{"formula": "NbPdSi", "sg": "Pnma", "xc": "HSE12s", "density of states N(E) averaged over approximately EF ± 0.4 eV [states/eV per atom]": 0.428}
{"formula": "L12 NbRu3", "case": "La_Nb, 1 in 8", "xc": "DFT-HSE06", "density of states N(E) averaged over approximately EF ± 0.4 eV [states/eV per atom]": 0.852}
{"formula": "trigonal intermetallic Ni3Cu2Al", "sg": "P-3m1, trigonal", "xc": "DFT-r2SCAN", "density of states N(E) averaged over approximately EF ± 0.4 eV [states/eV per atom]": 0.815}
{"formula": "tetragonal intermetallic Ta3WRu2", "sg": "P4/mmm, tetragonal", "case": "neutral Ru_Ta (14-fold site), 24-atom cell", "xc": "r²SCAN+D3(BJ)", "density of states N(E) averaged over approximately EF ± 0.4 eV [states/eV per atom]": 0.696}
{"formula": "tetragonal niobium tungsten chromium nitride (NbW2CrN2)", "sg": "P4mm, tetragonal", "xc": "DFT-r2SCAN", "density of states N(E) averaged over approximately EF ± 0.4 eV [states/eV per atom]": 0.404, "spin polarization near the Fermi level [%]": 12.55, "highest spin moment of any atom [Bohr magnetons]": 2.471}
{"formula": "monoclinic intermetallic NbMo5", "sg": "C2/m, monoclinic", "case": "neutral Mo_Nb, 36-atom cell", "xc": "DFT-r2SCAN", "density of states N(E) averaged over approximately EF ± 0.4 eV [states/eV per atom]": 0.538}
{"formula": "Zr6TiBi2", "sg": "P31m", "case": "neutral Zr-on-Bi antisite, 27-atom cell", "xc": "SCAN", "density of states N(E) averaged over approximately EF ± 0.4 eV [states/eV per atom]": 0.832}
{"formula": "Nb2AlC MAX phase", "sg": "P63/mmc, hexagonal", "case": "Pd_Nb, 1 in 16", "xc": "DFT-r2SCAN", "density of states N(E) averaged over approximately EF ± 0.4 eV [states/eV per atom]": 0.371}